DFT results

Calculations on HgBr<sub>3</sub> (C2) with PET-OMAD-S (machine-learned potential) (remark: doubtful: it relaxed to a cell whose proportions differ from the given one's by over 8%) yield an E<sub>f</sub> of -0.46 eV/atom.
Calculations on Zn<sub>2</sub>ZrO<sub>4</sub> (Imma) with SevenNet-l3i5+D3(BJ) (machine-learned potential) yield a volume per atom of 12.1 Å³ per atom.
With r2SCAN, we obtain for Ti<sub>2</sub>TaMo<sub>3</sub> (Cmmm) (+1% uniaxial strain along [100]) a cell parameter a of 4.572 Å, a cell parameter along the b axis of 13.25 Å, a c-axis length of 3.181 Å, a density ρ of 9.728 g/cm3, an average distance from each atom to its closest neighbor of 2.704 Å and a shortest Ta–neighbor distance in the first coordination shell of 2.745 Å.
With optB88-vdW, we obtain for VIr<sub>2</sub>Rh (P4/mmm) a Debye temperature from elastic wave velocities of 477.6 K.